clean NiAl(110), surface Al atom (bonded to 6 Ni and 4 Al, and to C of the adsorbate; level with the adsorbate-free surface's top heavy atom) beside reacted InMe3 (split into C2H6In (on Al and Ni) and CH3 (on Al and Ni)), θ = 1.08 nm⁻² by r2SCAN+rVV10 (remark: other products may be lower) → shortest bond length Al-Ni 2.44 Å, longest bond length Al-Ni 2.52 Å, shortest bond length Al-Al 2.85 Å, longest bond length Al-Al 2.97 Å, bond length Al-C (to the adsorbate) 2.16 Å